First-principles data

| Crystal | Symmetry | Method | V/N [Å^3/atom] |
|---|---|---|---|
| SrSnOTe | Pnma | r²SCAN+rVV10 | 25.8 |
| Sr2ZrIr4Ge3 | P-4m2 | DFT-r2SCAN | 19.6 |
| CsNaBi | P-1 | r²SCAN+rVV10 | 42.2 |
| TlAgNpBr6 | P-31c | r²SCAN+rVV10 | 34.8 |
| SrLa2Se3 | Immm | r²SCAN+rVV10 | 28.6 |
| CsRb2BiI6 | R3 | r²SCAN+rVV10 | 52.2 |
| Pr2Co5B2 | Cmcm | DFT-r2SCAN | 13.1 |
| Sc2AuSi2 | P4/mbm | DFT-r2SCAN | 17.4 |
| AgBi5Nb4O18 | Cm | DFT-r2SCAN | 13.7 |
| Tb7NiI12 | R-3 | r²SCAN+rVV10 | 35.8 |
| Ti4CrPd3 | P4/mmm | DFT-r2SCAN | 15.3 |
| Zr5Ni4P4 | I4/m | DFT-r2SCAN | 14.8 |